DFT results

Crystal & Space group & System & Method & Remark & Highest Γ-point phonon frequency [1/cm] \\
\hline
Mg2Hg2SeTe3 & P3m1 & on the lattice of Cd2Hg2SeTe3 & r2SCAN & without LO-TO splitting & 262 \\
Ca2OTe & I-42d & - & HSE06 & without LO-TO splitting & 425 \\
PdSi2 & Fm-3m & - & vdW-DF-C09 & without LO-TO splitting & 277 \\
CsF4O2OsRb & Cm, no. 8 & (001) plane strained biaxially by -3% & r2SCAN & without LO-TO splitting & 954 \\